{"formula": "clean (110) surface of tungsten", "case": "reaction Y(MeCp)3 → C18H20Y* + H* (by C-H scission; Y(MeCp)3 = tris(methylcyclopentadienyl)yttrium), 1.13 nm² surface unit cell", "xc": "RPBE//r²SCAN+rVV10", "remark": "r2SCAN+rVV10 missed its lab check on barriers; crowded by its periodic images", "ΔE‡ relative to the separated reactants [eV]": -0.21}
{"formula": "clean (0001) surface of ruthenium", "case": "reaction Ru(tmm)(CO)3 → C7H5O3Ru* + H* (by C-H scission; Ru(tmm)(CO)3 = tricarbonyl(trimethylenemethane)ruthenium) at a full inhibitor layer of imidazole (bound by imidazole → C3H3N2* + ½ H2; 4.4 per nm²), less one molecule per cell,, 1.57 nm² surface unit cell, gas-phase pressure of 10 Pa", "xc": "transition-state theory on r²SCAN+rVV10", "remark": "not checked against measurements; the top may be a constrained point on the way into the layer; with estimated vibrations", "Arrhenius activation energy Ea with the adsorbed state as initial state, T = 250 °C [eV]": 0.54, "log10 of the frequency factor for reaction of the adsorbed molecule in s⁻¹ at 250 °C": 12.5, "log10(k/s⁻¹) from the adsorbed state at 250 °C": 7.3, "log10 of the back-reaction rate constant in s⁻¹ at 250 °C": 5.3, "log10 of the reaction probability per impingement at T = 250 °C": -3.5}
{"formula": "a-Ta2O5 with 4.7 OH nm⁻², bearing O-Ru(C5H5)* from O-H* + RuCp2 → O-Ru(C5H5)* + CpH", "case": "reaction Ru(C5H5)* + H2 → RuH(C5H5)* + H* (with that H on an atom that held the fragment), 1.27 nm² surface unit cell", "xc": "optB88-vdW//r²SCAN+rVV10", "remark": "not checked against measurements; one patch of a glass that a learned potential made; the slab has a lower form", "ΔE‡ relative to the separated reactants [eV]": 0.84, "ΔE, separated reactants → adsorbed products [eV]": 0.06}
{"formula": "clean TiN (100) facet", "case": "reaction [C5H4N]* + MoCl5 → Cl* + [C5H4N]MoCl4* at a full inhibitor layer of pyridine (bound by pyridine → C5H4N* + ½ H2; 4.5 per nm²), 1.78 nm² surface unit cell, gas-phase pressure of 10 Pa", "xc": "transition-state theory on r²SCAN+rVV10", "remark": "not checked against measurements; a structure isn't fully relaxed; each molecule is taken to wait as the bound ion; from a constrained structure, not a true saddle; its electronic state is in doubt; the adsorbed precursor is ionized, so this holds only at about one per cell; with estimated vibrations", "log10 of the frequency factor for reaction of the adsorbed molecule in s⁻¹ at 400 °C": 10.8}
{"formula": "a-Si3N4 with 4.3 F/nm² and 4.3 NH/nm²", "case": "reaction N-H* + Hf(MeCp)2Me(OMe) → N-Hf(MeCp)2Me* + MeOH (Hf(MeCp)2Me(OMe) = methoxo(methyl)bis(methylcyclopentadienyl)hafnium), 1.16 nm² surface unit cell", "xc": "ωB97M-V//r²SCAN+rVV10", "remark": "r2SCAN+rVV10 missed its lab check on barriers; its edge-sharing tetrahedra may be unusually reactive; one patch of a glass that a learned potential made; the slab has a lower form", "surface reaction barrier starting from the adsorbed state [eV]": 1.23, "ΔE‡ relative to the separated reactants [eV]": 0.08}
{"formula": "amorphous MoO3 slab with a surface OH density of 4.1 per nm², modeling the native oxide on molybdenum", "case": "H2 adsorbed on a full inhibitor layer of aniline (bound by aniline + OH* → C6H6N* + H2O; 2.7 per nm²), 1.46 nm² surface unit cell", "xc": "transition-state theory on optB88-vdW//r²SCAN+rVV10", "remark": "r2SCAN+rVV10 missed its lab check on layers' densities and losses; one patch of a glass that a learned potential made", "kB T² d ln k_des/dT for molecular desorption at 250 °C [eV]": 0.00, "log10 of the molecular desorption rate constant in s⁻¹ at 150 °C": 12.1, "log10 of the molecular desorption rate constant in s⁻¹ at 250 °C": 12.1, "log10 of the molecular desorption rate constant in s⁻¹ at 350 °C": 12.1, "log10 of the molecular desorption rate constant in s⁻¹ at 450 °C": 12.0}
{"formula": "α-cristobalite SiO2(101) surface with 4.9 Si-H groups per nm²", "case": "tetrakis(ethylmethylamido)hafnium adsorbed, 1.63 nm² surface unit cell", "xc": "transition-state theory on r²SCAN+rVV10", "remark": "not checked against measurements", "log10 of the molecular desorption rate constant in s⁻¹ at 150 °C": 12.0}
{"formula": "clean (111) surface of copper", "case": "(cyclopentadienyl)tris(dimethylamido)hafnium adsorbed on a full inhibitor layer of (dimethylamino)dimethyl(octyl)silane (bound by SiMe2(nOct)(NMe2) → SiC12H28N* + ½ H2; 1.3 per nm²), less one molecule per cell,, 1.48 nm² surface unit cell", "xc": "transition-state theory on rev-vdW-DF2//r²SCAN+rVV10", "remark": "not checked against measurements; with estimated vibrations", "kB T² d ln k_des/dT for molecular desorption at 250 °C [eV]": 1.06, "log10 of the molecular desorption rate constant in s⁻¹ at 150 °C": 6.4, "log10 of the molecular desorption rate constant in s⁻¹ at 250 °C": 8.9, "log10 of the molecular desorption rate constant in s⁻¹ at 350 °C": 10.5}
{"formula": "amorphous HfO2 with 6.7 F per nm²", "case": "reaction F* + MoOCl4 → Cl* + MoOFCl3, 1.19 nm² cell", "xc": "r²SCAN+rVV10", "remark": "not checked against measurements; one patch of a glass that a learned potential made; the slab has a lower form", "ΔE, separated reactants → adsorbed products [eV]": -1.46, "energy of the separated products relative to the separated reactants [eV]": 0.13, "byproduct desorption energy, E_des [eV]": 1.59}
{"formula": "Si0.5Ge0.5(100)-(2×1) with the dangling bond of each dimer atom saturated by one H", "case": "reaction Ge-H* + MoF6 → Ge-MoF5* + HF, 1.22 nm² surface unit cell", "xc": "r²SCAN+rVV10", "remark": "one random arrangement of the alloy", "length of the Mo-Ge bond created by the reaction, measured in the product [Å]": 2.60}
{"formula": "amorphous WO3 with 4.1 OH/nm² (model of the native oxide on W)", "case": "reaction C5H13O2Si* + H2O → C5H14O3Si + H* at a full inhibitor layer of trimethoxy(propyl)silane (bound by Si(nPr)(OMe)3 + H* → SiC5H13O2* + CH4O; 2.0 per nm²), 1.46 nm² surface unit cell, gas-phase pressure of 10 Pa", "xc": "transition-state theory on r²SCAN+rVV10", "remark": "this method missed its lab check on layers' densities and losses; one patch of a glass that a learned potential made", "log10 of the site-normalised net rate (s⁻¹) at 150 °C, parallel reactions not considered": -6.9, "log10 of the site-normalised net rate (s⁻¹) at 250 °C, parallel reactions not considered": -5.6, "log10 of the site-normalised net rate (s⁻¹) at 350 °C, parallel reactions not considered": -4.6, "log10 of the site-normalised net rate (s⁻¹) at 450 °C, parallel reactions not considered": -3.9}
{"formula": "disordered RuO2 layer on Ru(0001), with 3.8 OH per nm² (a model of ruthenium's native oxide), carrying the product of O-H* + MoF6 → O-MoF5* + HF", "case": "H2 adsorbed, 1.57 nm² surface unit cell", "xc": "transition-state theory on r²SCAN+rVV10", "remark": "not checked against measurements; one patch of a glass that a learned potential made; the precursor's own reaction is doubtful", "log10 of the molecular desorption rate constant in s⁻¹ at 150 °C": 12.9}
{"formula": "clean (0001) surface of cobalt", "case": "reaction Ru(EtCp)2 → C14H17Ru* + H* (by C-H scission; Ru(EtCp)2 = bis(ethylcyclopentadienyl)ruthenium) at a full inhibitor layer of acetic acid (bound by AcOH → C2H3O2* + ½ H2; 6.8 per nm²), less one molecule per cell,, 1.47 nm² surface unit cell", "xc": "r²SCAN+rVV10", "remark": "not checked against measurements", "surface reaction barrier starting from the adsorbed state [eV]": 1.42}
{"formula": "Si(100)-2×1:Cl, with a single Cl on every dimer atom", "case": "reaction Ru(tmm)(CO)3 → Ru(tmm)(CO)2* + CO (Ru(tmm)(CO)3 = tricarbonyl(trimethylenemethane)ruthenium), 1.18 nm² surface unit cell", "xc": "r²SCAN+rVV10", "remark": "not checked against measurements", "ΔE, separated reactants → adsorbed products [eV]": 1.20, "energy of the separated products relative to the separated reactants [eV]": 1.34, "byproduct desorption energy, E_des [eV]": 0.14}
{"formula": "amorphous Al2O3 with 7.2 OH/nm²", "case": "reaction [C7H5O2]* + MoCl5 → Cl* + [C7H5O2]MoCl4* at a full inhibitor layer of benzoic acid (bound by PhCOOH + OH* → C7H5O2* + H2O; 4.5 per nm²), 1.11 nm² surface unit cell, gas-phase pressure of 10 Pa", "xc": "transition-state theory on HSE06-D3(BJ)//r²SCAN+rVV10", "remark": "not checked against measurements; from a constrained structure, not a true saddle; its electronic state is in doubt; one patch of a glass that a learned potential made; the final products' energy is unknown; the slab has a lower form; with estimated vibrations", "log10 of the site-normalised net rate (s⁻¹) at 250 °C, parallel reactions not considered": -36.8, "log10 of the site-normalised net rate (s⁻¹) at 400 °C, parallel reactions not considered": -29.1, "log10 of the site-normalised net rate (s⁻¹) at 550 °C, parallel reactions not considered": -24.2}
{"formula": "clean (110) surface of molybdenum", "case": "reaction C8H17S* → C8H17* + S* at a full inhibitor layer of 1-octanethiol (bound by OctSH → C8H17S* + ½ H2; 5.9 per nm²), 1.54 nm² surface unit cell", "xc": "RPBE//r²SCAN+rVV10", "remark": "r2SCAN+rVV10 missed its lab check on layers' densities and losses", "activation energy [eV]": 0.96}